First-principles data

When YTiO3F in C2/m (at 600 K) is calculated with DFT-r2SCAN, the κL is 2.5 W m-1 K-1, the lattice thermal conductivity κl in the absence of isotopic disorder is 2.5 W m-1 K-1, the phonon thermal conductivity κph in grains of size 100 nm is 2.1 W m-1 K-1, the lattice thermal diffusivity is 0.86 mm²/s, the CV is 2.84 MJ/(m³ K) and the heat-capacity-weighted anharmonic phonon linewidth as a percentage of frequency is 7.1.

When popovite (Cu5O2(AsO4)2) is calculated with DFT-r2SCAN, the rms atomic displacement of copper per Cartesian direction at 0 K is 0.045 Å, the rms atomic displacement of arsenic per Cartesian direction at 0 K is 0.036 Å and the rms atomic displacement of oxygen per Cartesian direction at 0 K is 0.059 Å.

We ran r2SCAN+SOC on BiAsTeSe2 in R3m (remark: The undoped crystal's own electrons and holes change the coefficient by 10 μV/K or more up to 10¹⁸ per cm³ at 300 K, up to 10¹⁹ at 600 K and up to 10²⁰ at 900 K, and the second set's often at heavier doping and lower temperature too. Those values, of which some even have their sign reversed, hang on the gap, and on giving electrons and holes the same relaxation time. r2SCAN usually makes a gap too narrow. HSE06 gives these bands a gap of 0.24 eV) and found that its intrinsic σ/τ along the a axis at 300 K is 0.079 ×10¹⁸ per Ω m s, its intrinsic σ/τ along the a axis at 600 K is 0.89 ×10¹⁸ per Ω m s, its intrinsic σ/τ along the a axis at 900 K is 2.9 ×10¹⁸ per Ω m s, its intrinsic electrical conductivity in the c direction divided by the relaxation time at 300 K is 0.032 ×10¹⁸ per Ω m s, its intrinsic electrical conductivity in the c direction divided by the relaxation time at 600 K is 0.29 ×10¹⁸ per Ω m s and its intrinsic electrical conductivity in the c direction divided by the relaxation time at 900 K is 0.94 ×10¹⁸ per Ω m s.

When sodalite-type Sr4Al6WO16 in I-43m is calculated with DFT-r2SCAN, the minimum aluminum–oxygen bond distance d_min is 1.74 Å, the minimum tungsten–oxygen bond distance d_min is 1.77 Å and the minimum strontium–oxygen bond distance d_min is 2.41 Å.

We ran HSE06+SOC on holes in AgCd2AlS4 in I-42m and found that its maximum S²σ/τ at 300 K is 31 ×10¹⁰ W/(m K² s), its maximum S²σ/τ at 600 K is 45 ×10¹⁰ W/(m K² s) and its maximum S²σ/τ at 900 K is 51 ×10¹⁰ W/(m K² s).

When Zr4NbC5 in I4/mmm is calculated with DFT-r2SCAN, the phonon free energy Fph(50 K) is 69 meV per atom, the phonon free energy Fph(100 K) is 68 meV per atom, the phonon free energy Fph(200 K) is 61 meV per atom, the phonon free energy Fph(298 K) is 46 meV per atom, the phonon free energy Fph(600 K) is -33 meV per atom and the phonon free energy Fph(1000 K) is -194 meV per atom.

When holes in Sr3Y2O6 in I4/mmm is calculated with r2SCAN+SOC, the highest power factor normalised by the relaxation time at 300 K with a Seebeck coefficient of magnitude no less than 100 microvolts per K is 6.0 ×10¹⁰ W/(m K² s).

We ran DFT-r2SCAN on Fe2Co in Cmmm and found that its rms atomic displacement of iron per Cartesian direction at 0 K is 0.037 Å and its rms atomic displacement of cobalt per Cartesian direction at 0 K is 0.037 Å.

When NiCoP4O12 (nickel cobalt cyclotetraphosphate) in C2/c is calculated with r2SCAN+U, the phonon free energy Fph(50 K) is 97 meV per atom, the phonon free energy Fph(100 K) is 96 meV per atom, the phonon free energy Fph(200 K) is 89 meV per atom, the phonon free energy Fph(298 K) is 76 meV per atom, the phonon free energy Fph(600 K) is 6 meV per atom and the phonon free energy Fph(1000 K) is -138 meV per atom.

We ran PBEsol on HSE06 bands on electrons as charge carriers in chalcopyrite copper aluminum disulfide and found that its drift mobility along the a axis at 300 K is 400 cm² V⁻¹ s⁻¹ and its μ_drift (∥ c, 300 K) is 270 cm² V⁻¹ s⁻¹.

When holes in chalcopyrite zinc silicon phosphide is calculated with HSE06+SOC, the thermopower S with 1e+18 carriers/cm³ at 300 K is 470 μV K⁻¹, the thermopower S with 1e+19 carriers/cm³ at 300 K is 288 μV K⁻¹, the thermopower S with 1e+20 carriers/cm³ at 300 K is 151 μV K⁻¹ and the thermopower S with 1e+21 carriers/cm³ at 300 K is 54 μV K⁻¹.

When AgAlGeTe4 in I-4 is calculated with r2SCAN and r2SCAN+rVV10, the static dielectric constant κ is 12.2.